First-principles data

Within LDA, the Ti-Ir compound TiIr7 in #225 is found to have a volume of 13.8 Å³/atom.

Within PBEsol, the Co-Ni-Cu compound CoNi3Cu4 in #160 is found to have a DOS within ~0.2 eV of E_F of 0.983 states/eV per atom, a DOS spin polarization near E_F of -53.33 % and a largest local spin magnetic moment μ_spin of 1.592 μB.

Cs6OS2 in #164 (at 0.5 GPa) was studied in r2SCAN, where its volume equals 36.0 Å³/atom.

ordered In1.25Ga0.25Al0.5NAs in #6 was studied in LDA, where its DOS within ~0.4 eV of E_F equals 0.104 states/eV per atom.

Within HSE06+D3(BJ), MoReS2Te2 in Cm (+3.6% shear strain between [001] and [010]) is found to have a theoretical energy band gap of 0.00 eV.

Within MACE-MPA-0 (machine-learned potential), B2 RhAl (+0.75% biaxial strain in the (001) plane) is found to have a volume of 13.6 Å³/atom.

TiV2S6 (titanium vanadium sulfide) in #162 was studied in HSE06, where its largest local spin magnetic moment μ_spin equals 1.340 μB.

Ta2TiSiC4 in P3m1 was studied in SCAN, where its formation energy from the elements equals -0.12 eV/atom.

CsK2Ag3C6 in C2/m was studied in PBEsol, where its m_e* equals 0.50 mₑ.

Ta2SnS4Se2 in #156 (+2.4% biaxial strain in the (0001) plane) was studied in LDA (VWN), where its DOS within ~0.2 eV of E_F equals 0.736 states/eV per atom.

ordered Hf0.5Zr0.5Fe2 in #216 was studied in HSE06, where its theoretical energy band gap equals 0.00 eV.

the Rh-Sn compound RhSn2 in #62 (+1.8% shear strain between [001] and [100]) was studied in r2SCAN, where its theoretical energy band gap equals 0.00 eV. Measurements on unstrained RhSn2 (C16, I4/mcm) find a band gap of 0 eV (a metal, no gap).

Within HSE06, FePt2Ni8 in C2/m is found to have a DOS within ~0.4 eV of E_F of 0.363 states/eV per atom, a DOS spin polarization near E_F of -38.85 % and a largest local spin magnetic moment μ_spin of 3.483 μB.

SiSe in #225 was studied in vdW-DF, where its formation energy from the elements equals 0.07 eV/atom.

Within r2SCAN, BaAl2Hf2O8 (barium aluminum hafnium oxide) in #147 is found to have a θ_D^el of 291.8 K.

the Au-Sn compound Au5Sn in #12 was studied in PBEsol, where its formation energy from the elements equals -0.05 eV/atom. In the lab, Au5Sn (ζ′, hcp, R32) shows a formation enthalpy of -34.8 kJ/mol.

the Cr-Ru-Rh compound Cr2Ru5Rh5 in #99 (P4mm order with 62% unlike pairs) was studied in PBEsol, where its formation energy from the elements equals 0.04 eV/atom.

Within HSE06, ordered Cd0.2Zn0.8O in #71 (+1.5% uniaxial strain along [010]) is found to have a theoretical lowest direct band-gap energy E_dir of 1.892 eV.

Rb3FeO4 in I4/mmm (on the lattice of K3FeO4) was studied in r2SCAN (remark: doubtful: two programs disagree under PBEsol), where its largest local spin magnetic moment μ_spin equals 3.036 μB.

Within r2SCAN, PdPt4 in C2/m (at 8 GPa) is found to have a theoretical energy band gap of 0.00 eV.

cinnabar-type HgSe was studied in TASK, where its m_e* equals 0.41 mₑ. Measurements on HgSe (F-43m) find an electron mass of 0.03 m_e (density-of-states).

Hf2ZrVO8 (hafnium zirconium vanadium oxide) in #111 was studied in PET-OMat-S (machine-learned potential) (remark: without LO-TO splitting), where its highest Γ-point phonon frequency equals 680 cm^-1.

Zn8Te3Se5 in Cm was studied in GW (G0W0 from r2SCAN), where its theoretical lowest direct band-gap energy E_dir equals 2.025 eV.

Within r2SCAN, Cu2MnZrS4 in Fmm2 is found to have an aggregate shear-wave velocity V_S of 2.015 km s⁻¹ and a θ_D^el of 248.8 K.

Within PBEsol, BaAu2GeS2Se2 in #18 is found to have a volume of 25.5 Å³/atom.

TiTaRh5Pt in Pmm2 was studied in HSE06, where its theoretical energy band gap equals 0.00 eV.

Within PET-OMat-S (machine-learned potential), the Nb-Cr compound NbCr5 in #65 is found to have a softest optical mode frequency at q = 0 (negative if unstable) of 151.8 cm^-1.

ordered Mg0.5Zn0.5Pt3 in #225 was studied in HSE06, where its DOS within ~0.2 eV of E_F equals 0.726 states/eV per atom.

Within PBEsol, the Cr-Ir compound CrIr5 in #65 (spins up-up-down) is found to have a volume of 13.6 Å³/atom.

Within r2SCAN, Tl2ZnF4 (thallium zinc fluoride) in #139 (+1% biaxial strain in the (001) plane) is found to have a strong-absorption onset (α = 10 μm⁻¹) of 4.328 eV, a R(589 nm) of 10.01 %, a n(589 nm) of 1.926, a k at 589 nm of 0.000, a n(193 nm) of 1.863 and a k at 193 nm of 0.736.

Within WC, the Au-Bi compound AuBi in #194 (remark: doubtful) is found to have an average Fermi velocity of 9.752 10⁵ m/s.

Within SevenNet-l3i5 (machine-learned potential), ordered Sn0.1875Ge0.75Si0.0625 in #160 (+1.6% biaxial strain in the (0001) plane) is found to have an energy relative to the unstrained structure of 3.559 meV per atom and an average in-plane stress (tensile positive) of 1.361 GPa.